| crystal | symmetry | method | enthalpy of formation [eV atom⁻¹] |
|---|---|---|---|
| rhombohedral Bi<sub>2</sub>TeS<sub>2</sub> | R3m | vdW-DF3-opt2 | -0.35 |